DFT results

zinc blende ZnS doped with 25% Mg on the cation sites, unstressed, disorder represented by a single Zn$_{36}$Mg$_{12}$S$_{48}$ quasirandom cell
functional: r2SCAN+rVV10
cell volume normalized per cation site: 40.21 Å^3

polar orthorhombic (Pca21) Hf0.5Zr0.5O2 with N on 3.12% of the anion sites and compensating vacancies on 1.56% of the O sites, (111) film at 0% biaxial strain, one quasi-random Hf16Zr16O61N2 cell, uniform polarization reversal with the polar and spacer layers swapping roles
functional: r2SCAN+rVV10
transition-state volume per cation: 33.64 Å^3
calculated band gap E$_g$ (at the transition state): 3.5 eV

Ca and Si co-doped wurtzite AlN (16.7% and 16.7% of cation sites, respectively), film orientation (0001), biaxial strain -1%, one Al$_{32}$Ca$_8$Si$_8$N$_{48}$ SQS, switching path: uniform, via layered hexagonal
functional: r2SCAN+rVV10
transition-state volume per cation: 21.31 Å^3
c/a at the transition state: 1.576
calculated band gap E$_g$ (at the transition state): 2.5 eV

Lu-substituted Pbca ZrO$_2$ (antipolar orthorhombic), Lu/(all cations) = 6.25%, compensating O vacancy site fraction = 1.56%, coherent with the (111) plane of the polar phase at +2% biaxial strain, in its own most stable orientation, one SQS supercell (Zr$_{30}$Lu$_2$O$_{63}$)
functional: r2SCAN+rVV10
cell volume normalized per cation site: 34.72 Å^3
average in-plane normal stress, (σ$_1$ + σ$_2$)/2, tension positive: 7.1 GPa

HfO$_2$ (polar orthorhombic Pca2₁) doped with Be on 3.12% of the cation sublattice and charge-balanced by vacancies on 1.56% of O sites, biaxially strained (0%) (001) film, single Hf$_{31}$BeO$_{63}$ SQS, coherent polarization reversal through the tetragonal structure
functional: r2SCAN+rVV10
remark: the tetragonal structure is distorted
transition-state volume per cation: 33.25 Å^3
calculated band gap E$_g$ (at the transition state): 4.8 eV

Zn-Ti co-doped h-BN-like GaN (8.33% Zn, 8.33% Ti of cation sites), constrained to be planar, epitaxial constraint: wurtzite-phase (0001), biaxial strain 0%, single quasirandom configuration, Ga$_{40}$Zn$_4$Ti$_4$N$_{48}$
functional: r2SCAN+rVV10
cell volume normalized per cation site: 21.91 Å^3
ratio of lattice constants c/a: 1.550
average in-plane normal stress, (σ$_1$ + σ$_2$)/2, tension positive: -18.9 GPa

HfO$_2$ (polar orthorhombic Pca2₁) doped with Sc on 12.5% of the cation sublattice and charge-balanced by vacancies on 3.12% of O sites, biaxially strained (+2%) (001) film, single Hf$_{28}$Sc$_4$O$_{62}$ SQS, coherent polarization reversal through the tetragonal structure
functional: r2SCAN+rVV10
remark: the tetragonal structure is distorted
transition-state volume per cation: 34.19 Å^3
calculated band gap E$_g$ (at the transition state): 4.4 eV

tetragonal (P42/nmc) HfO2 with Ca on 3.12% of the cation sites and Mo on 3.12% of the cation sites, stress-free, one quasi-random Hf30CaMoO64 cell
functional: r2SCAN+rVV10
cell volume normalized per cation site: 33.25 Å^3

cation–anion codoped Pca2₁ ZrO$_2$ (Al on 3.12% of cation sites, H on 1.56% of anion sites), unstressed, one Zr$_{31}$AlO$_{63}$H SQS, uniform polarization inversion, SA-type oxygen displacement across the cation planes, Pbcm structure on the path
functional: r2SCAN+rVV10
transition-state volume per cation: 32.76 Å^3
calculated band gap E$_g$ (at the transition state): 4.4 eV

rs-Al$_{0.67}$Sc$_{0.33}$N with 8.33 cation% Ca and 8.33 cation% Hf, unstressed, disorder represented by a single Al$_{24}$Sc$_{16}$Hf$_4$Ca$_4$N$_{48}$ quasirandom cell
functional: r2SCAN+rVV10
cell volume normalized per cation site: 20.40 Å^3

rs-ZnO with 25 cation% Li and 25 cation% Y, unstressed, disorder represented by a single Zn$_{24}$Li$_{12}$Y$_{12}$O$_{48}$ quasirandom cell
functional: r2SCAN+rVV10
cell volume normalized per cation site: 21.55 Å^3

lanthanum- and gadolinium-doped Pca2_1 Hf$_{0.5}$Zr$_{0.5}$O$_2$ with the two dopants on 6.25% and 6.25% of the cation sites respectively and 3.12% of the O sites vacant for charge compensation, 0 GPa, one Hf$_{14}$Zr$_{14}$La$_2$Gd$_2$O$_{62}$ quasirandom supercell, lowest of the unconstrained ferroelectric switching paths found, 32 formula units
functional: r2SCAN+rVV10
remark: 4f levels left out
transition-state volume per cation: 34.73 Å^3
calculated band gap E$_g$ (at the transition state): 4.1 eV

wz-ZnO with Ge and compensating vacancies on 2.08% and 2.08% of the cation lattice sites, respectively, zero stress, one Zn$_{46}$GeO$_{48}$ SQS supercell, coherent switching path through the planar layered-hexagonal structure
functional: r2SCAN+rVV10
transition-state volume per cation: 22.38 Å^3
c/a at the transition state: 1.301
calculated band gap E$_g$ (at the transition state): 1.1 eV

rs-GaN with 8.33 cation% Be and 8.33 cation% Ti, unstressed, disorder represented by a single Ga$_{40}$Be$_4$Ti$_4$N$_{48}$ quasirandom cell
functional: r2SCAN+rVV10
cell volume normalized per cation site: 18.63 Å^3

HfO$_2$ (polar orthorhombic Pca2₁) doped with La on 6.25% of the cation sublattice and charge-balanced by vacancies on 1.56% of O sites, coherent with the (111) plane of the polar phase at -3% biaxial strain, in its own most stable orientation, one SQS supercell (Hf$_{30}$La$_2$O$_{63}$)
functional: r2SCAN+rVV10
cell volume normalized per cation site: 32.85 Å^3
average in-plane normal stress, (σ$_1$ + σ$_2$)/2, tension positive: -12.0 GPa

Ca-Ta co-doped Pbcn HfO$_2$ (3.12 cat.% Ca, 6.25 cat.% Ta), unstressed, disorder represented by a single Hf$_{29}$Ta$_2$CaO$_{64}$ quasirandom cell
functional: r2SCAN+rVV10
cell volume normalized per cation site: 36.48 Å^3

Hf$_{0.5}$Zr$_{0.5}$O$_2$ (polar orthorhombic Pca2₁) doped with Ca on 6.25% of the cation sublattice and charge-balanced by vacancies on 3.12% of O sites, (001) film with ε$_{xx}$ = ε$_{yy}$ = -2% in the film plane, one Hf$_{15}$Zr$_{15}$Ca$_2$O$_{62}$ SQS supercell, homogeneous reversal, former spacer layers carrying the polarization afterwards and former polar layers acting as spacers
functional: r2SCAN+rVV10
transition-state volume per cation: 32.91 Å^3
calculated band gap E$_g$ (at the transition state): 4.1 eV

polar orthorhombic (Pca21) Hf0.5Zr0.5O2 with Sc on 6.25% of the cation sites and H on 3.12% of the anion sites, stress-free, one quasi-random Hf15Zr15Sc2O62H2 cell, lowest unconstrained path found for polarization reversal in 32 formula units
functional: r2SCAN+rVV10
transition-state volume per cation: 33.15 Å^3
calculated band gap E$_g$ (at the transition state): 4.5 eV

wurtzite Al0.67Sc0.33N with Hf on 4.17% of the cation sites and C on 4.17% of the anion sites, stress-free, one quasi-random Al30Sc16Hf2C2N46 cell, uniform polarization reversal through the layered hexagonal structure
functional: r2SCAN+rVV10
transition-state volume per cation: 22.38 Å^3
c/a at the transition state: 1.274
calculated band gap E$_g$ (at the transition state): 1.2 eV

HfO$_2$ (polar orthorhombic, No. 29) doped with Al and V on 6.25% and 6.25% of the cation sites respectively, unstressed, one Hf$_{28}$Al$_2$V$_2$O$_{64}$ SQS, uniform polarization inversion, SA-type oxygen displacement across the cation planes, Pbcm structure on the path
functional: r2SCAN+rVV10
transition-state volume per cation: 31.80 Å^3
calculated band gap E$_g$ (at the transition state): 2.0 eV

polar orthorhombic (Pca21) Hf0.5Zr0.5O2 with Lu on 6.25% of the cation sites and compensating vacancies on 1.56% of the O sites, clamped to the polar phase's (001) plane at +2% biaxial strain, in its own lowest orientation, one quasi-random Hf15Zr15Lu2O63 cell
functional: r2SCAN+rVV10
cell volume normalized per cation site: 34.47 Å^3
average in-plane normal stress, (σ$_1$ + σ$_2$)/2, tension positive: 5.9 GPa

AlN with 33.3% cation-site Y doping in the layered-hexagonal (h-BN-type) phase, layers held planar, epitaxial constraint: wurtzite-phase (0001), biaxial strain +3%, single quasirandom configuration, Al$_{32}$Y$_{16}$N$_{48}$
functional: r2SCAN+rVV10
cell volume normalized per cation site: 24.04 Å^3
ratio of lattice constants c/a: 1.357
average in-plane normal stress, (σ$_1$ + σ$_2$)/2, tension positive: -6.4 GPa

Hf$_{0.5}$Zr$_{0.5}$O$_2$ (polar orthorhombic, No. 29) doped with Mg and W on 6.25% and 6.25% of the cation sites respectively, 0 GPa, one Hf$_{14}$Zr$_{14}$Mg$_2$W$_2$O$_{64}$ quasirandom supercell, lowest of the unconstrained ferroelectric switching paths found, 32 formula units
functional: r2SCAN+rVV10
transition-state volume per cation: 33.62 Å^3
calculated band gap E$_g$ (at the transition state): 3.2 eV

wurtzite AlN with Zn on 16.7% of the cation sites and Hf on 16.7% of the cation sites, (0001) film at +3% biaxial strain, one quasi-random Al32Zn8Hf8N48 cell, lowest unconstrained path found for polarization reversal in 48 formula units
functional: r2SCAN+rVV10
transition-state volume per cation: 23.18 Å^3
c/a at the transition state: 1.476
calculated band gap E$_g$ (at the transition state): 2.0 eV